{"compound": "monoclinic IrPdLa2O6", "space_group": "C2/m, No. 12", "method": "r2SCAN", "computed band gap [eV]": 0.48}
{"compound": "rhombohedral Be4MgCN2", "space_group": "R-3m, No. 166", "method": "HSE06", "computed band gap [eV]": 3.27}
{"compound": "TiVRuAl", "space_group": "F-43m", "method": "r2SCAN", "computed band gap [eV]": 0.00}
{"compound": "orthorhombic VNbS4", "space_group": "Pbcm, No. 57", "method": "r2SCAN+rVV10", "computed band gap [eV]": 0.15}
{"compound": "tetragonal VTaO5", "space_group": "P4/n, No. 85", "method": "r2SCAN", "computed band gap [eV]": 2.30}
{"compound": "orthorhombic SnGa2ZnN4", "space_group": "Pna21, No. 33", "method": "HSE06", "computed band gap [eV]": 2.06}
{"compound": "orthorhombic CrSc2ZnO6", "space_group": "Pmc21, No. 26", "method": "r2SCAN+U", "computed band gap [eV]": 0.51}
{"compound": "monoclinic MoBi2O5", "space_group": "Pc, No. 7", "method": "r2SCAN+rVV10", "computed band gap [eV]": 0.00}